First-principles data

Task: estimate the ωB97X-D3(BJ) result for the product complex of the gas-phase ligand exchange MoCl5 + AlH(CH3)2 → MoHCl4 + Al(CH3)2Cl (doublet).
Answer: length of the Mo–Cl bond that is cleaved in the reaction 2.58 Å, Mo-Cl Mayer bond order (bond broken by the reaction) 0.57, length of the Al–H bond that is cleaved in the reaction 2.98 Å, Al-H Mayer bond order (bond broken by the reaction) 0.00, separation of the molybdenum and hydrogen atoms between which the reaction forms a bond 1.65 Å and Mo-H Mayer bond order (bond formed by the reaction) 0.91

Task: estimate the ωB97X-D3(BJ) result for the reactant complex of the gas-phase protolysis MoO2Cl2 + HN(CH3)2 → MoO2(N(CH3)2)Cl + HCl (multiplicity = 1).
Answer: length of the Mo–Cl bond that is cleaved in the reaction 2.35 Å, Mo-Cl Mayer bond order (bond broken by the reaction) 0.88, length of the H–N bond that is cleaved in the reaction 1.02 Å, H-N Mayer bond order (bond broken by the reaction) 0.94, separation of the molybdenum and nitrogen atoms between which the reaction forms a bond 2.29 Å and Mo-N Mayer bond order (bond formed by the reaction) 0.45